Calculated properties

Q: What does DFT (r2SCAN) give for In3WO3F3 (R3)?
A: The conduction-band effective mass is 0.57 m_e.

Task: estimate the DFT (r2SCAN) result for PbCdSe2 (P63mc).
Answer: conduction-band effective mass 0.29 m_e

Q: What does WC give for BaSI (C2/m) (remark: doubtful)?
A: The conduction-band effective mass is 0.74 m_e.

Q: What does DFT (LDA) give for triclinic ordered Pb<sub>2</sub>CdO<sub>2</sub>Br<sub>1.5</sub>Cl<sub>0.5</sub> (No. 1)?
A: The conduction-band effective mass is 0.42 m_e.

Q: What does DFT (r2SCAN) give for Cs2CaCl2IBr (Cmcm)?
A: The conduction-band effective mass is 0.37 m_e.

Q: What does rVV10 give for a 2D sheet of monoclinic AsSeCl (No. 12) (2L)?
A: The conduction-band effective mass is 0.25 m_e.

Task: estimate the DFT-PBEsol result for monoclinic Rb<sub>2</sub>In<sub>2</sub>As<sub>2</sub>O (No. 12).
Answer: conduction-band effective mass 0.13 m_e

Task: estimate the DFT (r2SCAN) result for orthorhombic Be<sub>3</sub>ZnTe<sub>2</sub>S<sub>2</sub> (No. 35).
Answer: conduction-band effective mass 0.33 m_e